DFT results

[r2SCAN] CdGaPS [R3m]: powder SHG coefficient = 27.0 pm/V, maximum SHG coefficient d for parallel pump and harmonic polarizations = 41.8 pm/V, Miller's rule coefficient Δ = 0.099 pm/V
[r2SCAN] CaZn₂Ti₂O₇ [#44]: powder SHG coefficient = 9.30 pm/V, maximum SHG coefficient d for parallel pump and harmonic polarizations = 11.3 pm/V, Miller's rule coefficient Δ = 0.216 pm/V